DFT results

[PBEsol+SOC] HfSbSr in I4/mmm, #139: average DOS within approximately ±0.2 eV of the Fermi level = 0.928 states/eV per atom
[SCAN+rVV10] Ca2LuS3 in P-3m1: average DOS within approximately ±0.2 eV of the Fermi level = 0.205 states/eV per atom
[GGA-PBEsol] Ga2Al2N3Sb in Cmm2: average DOS within approximately ±0.2 eV of the Fermi level = 0.334 states/eV per atom, arithmetic mean of the Voigt and Reuss shear moduli = 41.01 GPa, Hill Young's modulus E_H = 110.6 GPa, polycrystalline Poisson's ratio ν (Hill average) = 0.348, longitudinal wave speed c_L in a polycrystal = 5.872 km/s, polycrystalline transverse sound velocity = 2.833 km/s
[HSE] AlKO3 in P4mm, #99: average DOS within approximately ±0.2 eV of the Fermi level = 0.914 states/eV per atom
[r2SCAN+rVV10] Ti2W3 in R-3m: average DOS within approximately ±0.2 eV of the Fermi level = 1.064 states/eV per atom
[GGA-PBEsol] W2Ru2CN in Pm: average DOS within approximately ±0.2 eV of the Fermi level = 0.493 states/eV per atom, arithmetic mean of the Voigt and Reuss shear moduli = 132.6 GPa, Hill Young's modulus E_H = 349.1 GPa, isotropically averaged Drude plasma energy = 3.066 eV, ρ_0λ averaged over transport directions = 18.90 10⁻¹⁶ Ω m², polycrystalline Poisson's ratio ν (Hill average) = 0.316
[GGA-PBEsol] As2MoTa in Imm2, #44: average DOS within approximately ±0.2 eV of the Fermi level = 0.363 states/eV per atom, ⟨v_F⟩ = 4.707 10⁵ m/s, arithmetic mean of the Voigt and Reuss shear moduli = 103.6 GPa, Hill Young's modulus E_H = 264.3 GPa, isotropically averaged Drude plasma energy = 3.719 eV, ρ_0λ averaged over transport directions = 18.11 10⁻¹⁶ Ω m²
[HSE] BaSrAu2Ga2Sn4 in Amm2 (remark: doubtful): average DOS within approximately ±0.2 eV of the Fermi level = 0.270 states/eV per atom
[GGA-PBEsol] MgLaRh4 in F-43m: average DOS within approximately ±0.2 eV of the Fermi level = 0.954 states/eV per atom, arithmetic mean of the Voigt and Reuss shear moduli = 45.83 GPa, Hill Young's modulus E_H = 125.4 GPa, elastic stiffness c11 = 200.8 GPa, elastic stiffness c12 = 137.6 GPa, elastic stiffness c44 = 58.82 GPa
[HSE] MnPt4 in I4/m, #87 (remark: not the ground state): average DOS within approximately ±0.2 eV of the Fermi level = 0.419 states/eV per atom, spin polarization near E_F = -38.84 %, arithmetic mean of the Voigt and Reuss shear moduli = 80.67 GPa, Hill Young's modulus E_H = 215.8 GPa, elastic stiffness c11 = 313.6 GPa, elastic stiffness c12 = 161.5 GPa
[HISS] Ca4Pt in Pm-3m, #221, keeping the Ca4Ni lattice: average DOS within approximately ±0.2 eV of the Fermi level = 0.505 states/eV per atom
[MS-PBEl] HfMoS3Te in P3m1, #156, at a pressure of 2 GPa: average DOS within approximately ±0.2 eV of the Fermi level = 0.623 states/eV per atom
[LDA] Mo2V5 in I4/mmm, #139, at a pressure of 5 GPa: average DOS within approximately ±0.2 eV of the Fermi level = 1.172 states/eV per atom
[LDA (VWN)+SOC] Ag2CaSn in Fm-3m, #225: average DOS within approximately ±0.2 eV of the Fermi level = 0.248 states/eV per atom
[r²SCAN] Al4AsN2P in P-42m, #111: average DOS within approximately ±0.2 eV of the Fermi level = 0.114 states/eV per atom
[vdW-DF2] HfScZr3 in Cm, #8, +2.4% (001) biaxial strain, out-of-plane dimension fixed: average DOS within approximately ±0.2 eV of the Fermi level = 1.702 states/eV per atom, ΔE vs. the undeformed cell = 15.05 meV/atom, mean biaxial stress (tension positive) = 4.052 GPa